* HfMoN (space group P4/nmm): r2SCAN meta-GGA bulk modulus B0 268 GPa
* delafossite CuRhO2 (space group R-3m), temperature: 600, bands: hse06, carriers: holes, doping: 19: strained cells' levels (r2SCAN, without spin-orbit coupling) deformation potential constant for holes 3.2 eV
* HfKN3ORbTa (space group R3m): r2SCAN meta-GGA formation energy from the elements -1.53 eV atom⁻¹
* Mo2O8Zr (space group C2/m): HSE06 hybrid DFT calculated minimum vertical gap between the valence and conduction bands 4.44 eV
* MgNi2O4 (space group I41/amd): Boltzmann equation in r2SCAN+U (remark: without scattering by spins) ratio of maximum to minimum directional lattice thermal conductivity at room temperature from the Boltzmann transport equation with r2SCAN+U 1.29, smallest principal value of the lattice thermal conductivity tensor at room temperature from the Boltzmann transport equation with r²SCAN+U 18.67 W m-1 K-1, orientation-averaged phonon thermal conductivity at room temperature from r²SCAN+U Boltzmann transport calculations 22.30 W m-1 K-1
* Mg2Sc3AlS8 (space group R-3m): HSE06 hybrid DFT calculated E_gap 2.56 eV
* F6HgSn (space group P-1): r2SCAN meta-GGA formation energy from the elements -2.29 eV atom⁻¹
* ordered PbZr0.75Ti0.25O3 (space group I4mm): r2SCAN meta-GGA formation energy from the elements -2.65 eV atom⁻¹
* HfO4Sn (space group P2/m), temperature: 300, mass of: Hf, mass: 118.7: Boltzmann equation in PET-MAD, on a structure that the potential relaxed and DFT didn't, with Hf's mass set to 118.7 average κL at room temperature (MLIP, BTE, one element's mass modified) 24.33 W m-1 K-1, maximum directional κ_lat at room temperature from the phonon BTE with an ML potential and an artificial mass for one element 29.71 W m-1 K-1, lowest directional κL at room temperature from the phonon Boltzmann transport equation using a machine-learning interatomic potential, with one element's mass modified 20.16 W m-1 K-1, lattice thermal conductivity anisotropy ratio κ_max/κ_min at room temperature (BTE, machine-learned potential, one element's mass changed) 1.47, directionally averaged lattice thermal conductivity of the isotopically pure crystal at room temperature from the Boltzmann transport equation using a machine-learned interatomic potential, with a modified mass for one element 24.83 W m-1 K-1, MLIP-BTE average phonon linewidth normalized by frequency at room temperature with mass substitution on one element 1.09 %
* SeSn (space group P63mc): HSE06 hybrid DFT calculated E_gap 2.21 eV [lab value: SeSn (Pnma): band gap = 0.9 eV (indirect)]
* HgRa (space group Cmcm): r2SCAN meta-GGA shear modulus G 8 GPa, elastic modulus (E) 20 GPa
* Mg2TaN2 (space group R-3m): r2SCAN+rVV10 ρ_calc 6.87 g/cm3, energy above the convex hull of competing phases 183 meV atom⁻¹, E_coh per atom 5.27 eV atom⁻¹, density of states at the Fermi level 0.30 per eV per atom
* AsLa2Mo2O12Tl (space group C2/c): r2SCAN meta-GGA average volume per atom 14.7 Å^3/atom
* B4C4LaY (space group P4/mbm): r2SCAN, from the optical spectrum free-carrier plasma frequency ωp 4.32 eV
* CdF5InOZn (space group Cmmm): r2SCAN meta-GGA clamped-ion permittivity ε∞ computed with the r2SCAN functional 2.76
* CoFeLuSi2 (space group I-4m2): r2SCAN meta-GGA ρ(300 K) for 8 nm × 8 nm wire from r2SCAN 17.3 micro-ohm cm
* Ag4Br8Li2Pb (space group C2/m): r2SCAN+rVV10 shear modulus G 12 GPa, elastic modulus (E) 31 GPa
* NTi (space group P63/mmc), without spin polarization: r2SCAN meta-GGA formation energy from the elements -1.88 eV atom⁻¹ [lab value: NTi (Fm-3m): formation enthalpy = -80 kcal/mol (298 K)]
* NbO6TaZn (space group P21212): HSE06 hybrid DFT magnetization M 0.00 μB/atom
* O5V2 (space group C2/m), temperature: 300: r2SCAN+U largest eigenvalue of κ_lat (r2SCAN+U, phonon BTE, T = 300 K) 3.05 W m-1 K-1, κl,avg (300 K, isotopically pure, BTE, r²SCAN+U) 1.78 W m-1 K-1, Γ_4ph/Γ_total of heat-carrying phonons at room temperature (r2SCAN+U, BTE) 29.9 %, Λ50 (r2SCAN+U phonon BTE, 300 K) 2.7 nm, κph,a (300 K, r2SCAN+U BTE) 1.10 W m-1 K-1, b-axis lattice thermal conductivity κl at room temperature from Boltzmann transport theory at the r²SCAN+U level 3.05 W m-1 K-1 [lab value: O5V2 (Pmmn): thermal conductivity = 4.4 W/(m K) (298 K)]
* Al3CdCuSb4 (space group P-43m): r2SCAN+rVV10 formation energy from the elements -0.06 eV atom⁻¹
* CrN2Ti (space group R-3m): r2SCAN, quasi-harmonic to first order r2SCAN-calculated average linear thermal expansivity at room temperature 6.4 10⁻⁶/K, average linear thermal expansion coefficient from 300 to 1000 K calculated with r2SCAN 8.1 10⁻⁶/K, r2SCAN Grüneisen parameter γ at room temperature 1.55, r2SCAN thermal pressure coefficient at room temperature 5.20 MPa/K
* LiS4Sb2 (space group Fd-3m): r2SCAN+rVV10, from the Fermi surface mean plasma energy ħω_p 2.34 eV
* HgLi2SiTe4 (space group I-42m): r2SCAN+rVV10 magnetization M 0.00 μB/atom